First-principles data

[HSE06 hybrid DFT] zinc blende CSi, oxygen-vacancy pair (O(C)–Va(Si)), 3C polytype, charge 0, spin 1, about C3v symmetry, nucleus: O with 3 Si at 1.83 Å, part of the defect, 3.46 Å from the atom with the most spin: ¹⁷O principal hyperfine coupling constant (smallest in magnitude) = 4.46 MHz, ¹⁷O A-tensor eigenvalue of intermediate magnitude = 4.46 MHz, ¹⁷O principal hyperfine coupling constant (largest in magnitude) = 4.66 MHz, core-polarization contribution to the ¹⁷O isotropic hyperfine coupling constant = 0.13 MHz
[HSE06 on r²SCAN geometries] a-InGaZnO4 obtained at a quenching rate of 270 K ps⁻¹, Ga atom (bonded to 5 O; to 4 O without the defect; 2.63 Å from the defect) at interstitial H (charge +1; as a hydroxyl; nearest metals Ga at 2.6 Å, Zn at 2.7 Å, In at 2.7 Å, In at 3.0 Å and In at 3.0 Å) (remark: such values missed their lab check; a learned potential made the glass; includes a lasting rearrangement of the glass): ⁷¹Ga QCC (C_Q) = 7.7 MHz
[DFT (PBEsol)] amorphous SiO2 with 4.1 OH/nm², band of the O-H stretch of hydrogen-bonded OH bonded to Si (the 3rd highest in wavenumber of 3 such; one mode per cell) at the reacting site before the step O-H* + O-Hf(C5H5)(NMe2)2* → (O)2Hf(C5H5)(NMe2)* + HNMe2 (earlier: HfCp(NMe2)3 binds at O-H and loses NMe2 as HNMe2), cell area 1.5 nm² (remark: such values missed their lab check in r2SCAN+rVV10; one small patch, and a learned potential made the glass): wave number (harmonic) = 2714 cm⁻¹
[rev-vdW-DF2] decomposition of surface-bound BHI to surface-bound BH and iodine adatom on Mo(321): transition-state B–I bond length for the bond being broken = 2.55 angstrom, imaginary frequency of the transition state (magnitude, rigid slab) = 57 cm⁻¹, Q_ads^TS (Bader, net) = -0.88 e, ΔE_ZPE‡ for the forward reaction = -0.02 eV
[ωB97M-V//r²SCAN+rVV10] amorphous HfO2 surface with an F coverage of 6.7 nm⁻², ligand transfer F* + Ga(NMe2)3 → NMe2* + GaF(NMe2)2, which hands NMe2 to a top Hf atom (originally bonded to 5 F and 1 O), 1.19 nm² surface cell (remark: r2SCAN+rVV10 missed its lab check on barriers; a higher saddle may lie on the way; a lower path may exist; one patch of a glass that a learned potential made; the product has a lower form; the surface is metastable, as it has a lower form): effective barrier including desorption, defined as the largest rise from any state to a later state = 2.92 eV
[transition-state theory on ωB97M-V//r²SCAN+rVV10] amorphous Si3N4 with 4.3 NH2 and 4.3 NH per nm², pentakis(dimethylamido)tantalum adsorbed, 1.16 nm² cell, gas at 10 Pa (remark: not checked against measurements; one patch of a glass that a learned potential made; the slab has a lower form): log10 θ_eq of the intact molecule at 250 °C, neglecting reactions = -4.4
[r²SCAN molecular dynamics] fluorinated α-Al2O3(0001), with 5.1 terminal F and 5.1 bridging F per nm², recoil ejection of F from the surface, kick along the outward normal to the F atom, which has 1 F-Al bond to the surface and is outermost, 1.37 nm² cell at 0 K, one trajectory after a recoil of 8.106 eV: upward displacement of the F atom at 6.21 fs = 0.53 angstrom, upward displacement of the F atom at 13.74 fs = 1.06 angstrom, upward displacement of the F atom at 21.71 fs = 1.50 angstrom, upward displacement of the F atom at 34.32 fs = 2.03 angstrom, upward displacement of the F atom at 50.98 fs = 2.55 angstrom, upward displacement of the F atom at 68.98 fs = 3.00 angstrom
[HSE06 hybrid DFT] Si, substitutional palladium dopant (Pd(Si)), q = +1, S = 1/2, approximately C_3v symmetry: sum of Pd atomic spin populations = 0.18 electrons, sum of Si atomic spin populations = 0.82 electrons